Compound	Space group	Case	Theory	Remark	Equilibrium activation energy Q for diffusion via Ru vacancies in the Ru-rich limit, measured from its lowest-energy site [eV]	Activation energy for Ru-vacancy-mediated diffusion at equilibrium under Al-rich conditions, referenced to the most stable site [eV]
tetragonal Al3Ru2	I4/mmm	solute Si atoms, rich limits from the elemental reference phases or the onset of spontaneous vacancy formation, neglecting secondary compound phases	PBEsol on r²SCAN geometries	the same calculation in r2SCAN missed its lab check; may not be converged with the cell's size; this route is in doubt	7.82	3.34